Simulation summary

LDA predicts that wurtzite GaN with 33.3% Lu on the cation sublattice ((0001) film, εxx = εyy = -2%, single SQS cell (Ga32Lu16N48), single ferroelectric domain) (remark: the same calculation in r2SCAN+rVV10 missed its lab check) has a d33,f along the film normal of 4.36 pm/V.

r2SCAN gives wurtzite AlN with 33.3% Gd on the cation sublattice ((0001) film, εxx = εyy = +2%, single SQS cell (Al32Gd16N48), single ferroelectric domain) (remark: the same calculation in r2SCAN+rVV10 missed its lab check) a d33,f along the film normal of 9.53 pm/V.